Computed values

* Ru2SrGe2 (I4/mmm), r2SCAN-optimized geometry: HSE06 + Boltzmann transport with a constant relaxation time (remark: the same calculation in r2SCAN missed its lab check on Hall coefficients for a constant mean free path; the mean Hall coefficient's sign depends on the scattering that is assumed) ordinary R_H at 295 K (H ∥ a, low-field limit, negative if electron-like) -10.2 ×10⁻¹⁰ m³/C, ordinary part of the weak-field Hall coefficient at 295 K for H//c (R_H < 0 if electron-like) 17.5 ×10⁻¹⁰ m³/C, orientationally averaged weak-field ordinary Hall coefficient at 295 K -0.972 ×10⁻¹⁰ m³/C
* stumpflite (PtSb), r2SCAN-optimized geometry: PBEsol + Boltzmann transport with a constant mean free path (remark: the same calculation in r2SCAN missed its lab check) ordinary R_H at 295 K (H ∥ a, low-field limit, negative if electron-like) -1.01 ×10⁻¹⁰ m³/C, ordinary part of the weak-field Hall coefficient at 295 K for H//c (R_H < 0 if electron-like) -1.97 ×10⁻¹⁰ m³/C, orientationally averaged weak-field ordinary Hall coefficient at 295 K -1.33 ×10⁻¹⁰ m³/C
* La2B3Cl (P-6m2), r2SCAN-optimized geometry: HSE06 + Boltzmann transport with a constant relaxation time (remark: the same calculation in r2SCAN missed its lab check on Hall coefficients for a constant mean free path; the mean Hall coefficient's sign depends on the scattering that is assumed) ordinary R_H at 295 K (H ∥ a, low-field limit, negative if electron-like) 12.1 ×10⁻¹⁰ m³/C, ordinary part of the weak-field Hall coefficient at 295 K for H//c (R_H < 0 if electron-like) 43.8 ×10⁻¹⁰ m³/C, orientationally averaged weak-field ordinary Hall coefficient at 295 K 22.7 ×10⁻¹⁰ m³/C
* LaPd3S4 (Pm-3n), r2SCAN structure: r²SCAN + Boltzmann transport with a constant mean free path (remark: this method missed its lab check; the mean Hall coefficient's sign depends on the scattering that is assumed; the bands' parts of the mean Hall coefficient nearly cancel, so unequal scattering could change even its sign) ordinary low-field Hall coefficient R_H at 295 K (negative for electrons) 2.58 ×10⁻¹⁰ m³/C